Calculated properties

Task: estimate the r2SCAN+SOC result for ScCoP in #189.
Answer: orbital moments (spins along c, Co) 0.039 μB and orbital moments (spins along a, Co) 0.043 μB

Q: What does r2SCAN+SOC give for La2Mg4CoRh in #38?
A: The orbital moments (spins along b, Rh) is 0.005 μB and the orbital moments (spins along a, Rh) is 0.005 μB.

Q: What does r2SCAN+SOC give for MnRh4Al3 in Pmmm?
A: The orbital moments (spins along a, Mn) is 0.018 μB and the orbital moments (spins along c, Mn) is 0.017 μB.

Q: What does r2SCAN+SOC give for Mn2NbGa in #123?
A: The orbital moments (spins along c, Mn) is 0.006 μB, the orbital moments (spins along c, Nb) is -0.016 μB, the orbital moments (spins along c, Ga) is -0.001 μB, the orbital moments (spins along a, Mn) is 0.009 μB and the orbital moments (spins along a, Ga) is -0.002 μB.

Task: estimate the r2SCAN+SOC result for Rb2BaFeO4 in #82.
Answer: orbital moments (spins along [0 −0.02 1], Fe) -0.007 μB, orbital moments (spins along [1 0.03 0], Fe) 0.015 μB and orbital moments (spins along [1 0.03 0], O) 0.002 μB

Task: estimate the r2SCAN+SOC result for CuNiCoSe4 in Imma.
Answer: orbital moments (spins along c, Ni) 0.024 μB and orbital moments (spins along a, Ni) 0.018 μB

Task: estimate the r2SCAN+SOC result for Rh2Pt8Zn in C2/m.
Answer: orbital moments (spins along b, Rh) 0.007 μB and orbital moments (spins along [0.17 0 1], Rh) 0.006 μB

Q: What does r2SCAN+SOC give for CrFeB in #189?
A: The orbital moments (spins along c, Cr) is -0.001 μB and the orbital moments (spins along [120], Fe) is 0.033 μB.

Task: estimate the r2SCAN+SOC result for FeIr in #166.
Answer: orbital moments (spins along a, Fe) 0.068 μB

Q: What does r2SCAN+SOC give for Fe6Co in #12?
A: The orbital moments (spins along [1 0 0.62], Co) is 0.066 μB.

Task: estimate the r2SCAN+SOC result for Sr2ZnRhO6 in I4/m.
Answer: orbital moments (spins along c, Rh) 0.010 μB and orbital moments (spins along a, Rh) 0.013 μB

Task: estimate the r2SCAN+SOC result for Nb2WCo9 in P4/mmm.
Answer: orbital moments (spins along c, W) 0.004 μB, orbital moments (spins along a, Nb) -0.002 μB and orbital moments (spins along a, W) 0.004 μB

Q: What does r2SCAN+SOC give for MgIrAsO6 in #163?
A: The orbital moments (spins along c, O) is 0.008 μB and the orbital moments (spins along [1 −1 0], O) is 0.013 μB.

Q: What does r2SCAN+SOC give for Mn2CoSb in #44?
A: The orbital moments (spins along b, Sb) is 0.003 μB and the orbital moments (spins along a, Sb) is 0.003 μB.

Q: What does r2SCAN+SOC give for MnRhGe in #194?
A: The orbital moments (spins along c, Mn) is 0.016 μB and the orbital moments (spins along a, Mn) is 0.012 μB.

Task: estimate the r2SCAN+SOC result for Cr5Mn4 in #139.
Answer: orbital moments (spins along c, Mn) 0.008 μB and orbital moments (spins along a, Mn) 0.007 μB

Q: What does r2SCAN+SOC give for CsFeCl4 in Pnma?
A: The orbital moments (spins along b, Fe) is 0.028 μB and the orbital moments (spins along c, Fe) is 0.028 μB.

Q: What does r2SCAN+SOC give for FeNi5Al4 in #123?
A: The orbital moments (spins along c, Fe) is 0.047 μB and the orbital moments (spins along a, Fe) is 0.050 μB.

Task: estimate the r2SCAN+SOC result for TiV2Co9 in P4/mmm.
Answer: orbital moments (spins along a, Ti) -0.013 μB

Task: estimate the r2SCAN+SOC result for MgNiRh4Ga2 in #123.
Answer: orbital moments (spins along c, Rh) 0.017 μB and orbital moments (spins along a, Rh) 0.014 μB

Task: estimate the r2SCAN+SOC result for Fe8Sn in #139.
Answer: orbital moments (spins along c, Sn) 0.004 μB and orbital moments (spins along a, Sn) 0.005 μB

Q: What does r2SCAN+SOC give for MnRh2Ir in #139?
A: The orbital moments (spins along c, Mn) is 0.050 μB and the orbital moments (spins along a, Mn) is 0.045 μB.

Task: estimate the r2SCAN+SOC result for FeCoNiPt in #47.
Answer: orbital moments (spins along b, Ni) 0.020 μB

Q: What does r2SCAN+SOC give for Hf3Fe2Ru in #123?
A: The orbital moments (spins along a, Fe) is 0.011 μB.